DD-RSH-CAM predicts that SnTiHfS6 in #156 has a calculated widest gap in the density of states around E_F of 1.467 eV and a calculated occupied-unoccupied gap of 1.467 eV.
HSEsol gives Pt2VSe4Te2 in #12 a maximum local spin moment of 1.910 μB.
DFT (LDA) predicts that Ir3Y2LaMg3 (010) in #38 (18.8 Å thick film) has a near-Fermi-level density of states (DOS, window half-width ≈ 0.2 eV) of 0.472 states/eV per atom.
DFT-r2SCAN predicts that V_S[0] in Na2SO3 in #147 (36 atoms per supercell) has a net μ_spin per cell of 4 μB and a maximum local spin moment of 1.219 μB.